Task: estimate the PBE+D3(BJ) result for an isolated sheet of MgSn₃O₄ [Amm2] (thickness of 2 layers) (remark: doubtful).
Answer: electron affinity χ 3.51 eV

Q: What does HSEsol give for an isolated sheet of magnesium alanate [P3̄m1] (thickness of 3 layers)?
A: The E_vac − E_VBM is 8.54 eV.